formula, symmetry, case, theory, remark, formation energy per atom [eV atom⁻¹]
Sb2SeTe2, "C2/m, #12", "free-standing 2D crystal, 1 layer", SCAN+rVV10, doubtful: it includes the strain energy of another functional's geometry, -0.09
C3Hf5N3Zr, "Amm2, #38", -, LDA, doubtful: it includes the strain energy of another functional's geometry, -1.64
Rb3KZn2SnPb, Pm, -, GGA-PBEsol, -, -0.12
BeSeTe3Zn3, "Cm, #8", -, SG4, -, -0.38
BaCu2InS4, I-42m, -, r²SCAN, -, -0.95
GeInTe2, "R-3m, #166", -, r²SCAN, -, -0.18
HfN2Zr, "P-6m2, #187", -, HSE, doubtful: it includes the strain energy of another functional's geometry, -1.78
Ge3Sn5, "I-42m, #121", -, OFR2, doubtful: it includes the strain energy of another functional's geometry, 0.03
Si4TiV, "F222, #22", -, GGA-PBEsol, -, -0.61
SeZr3, "I-4, #82", -, LDA, doubtful: it includes the strain energy of another functional's geometry, -0.77
Au3S4Ta, "P-43m, #215", -, PET-OMat-S (machine-learned potential), -, -0.37
S2SnTe2W, "Cm, #8", "free-standing 2D crystal, 1 layer", r²SCAN+rVV10, -, -0.08
Ga3Mn2Ti, "Cmmm, #65", -, r²SCAN, doubtful, -0.34
CHf4N6Ti3, "R3m, #160", -, r²SCAN+SOC, doubtful: it includes the strain energy of another functional's geometry, -1.79
Al4CdGa4Li3Ti4, "Fmm2, #42", -, r²SCAN-L, doubtful: it includes the strain energy of another functional's geometry, -0.31
AgIn2NaTe4, "I-42m, #121", -, LDA, -, -0.32
CaRhSi, "P4/nmm, #129", -, TM, doubtful: it includes the strain energy of another functional's geometry, -0.84
MoTe4V, "Cm, #8", -, rVV10, -, -0.21
CoIr2Ti4, "R-3m, #166", -, MACE-MPA-0 (machine-learned potential), -, -0.61
Cu3AlTe4, I-42m, -, PET-OMat-S (machine-learned potential), -, -0.20
Hf3S5Se3Ti, "Cm, #8", "free-standing 2D crystal, 1 layer", PET-MAD-S 1.6+D3(BJ) (machine-learned potential), doubtful, -1.60
Cu2HgSnSe2S2, Fmm2, -, MACE-MPA-0 (machine-learned potential), -, -0.29
Al8Mo5W, "Amm2, #38", -, PET-MAD-S 1.6 (machine-learned potential), -, -0.19
Zr2TeSe, Amm2, -, PET-OMat-S (machine-learned potential), -, -1.03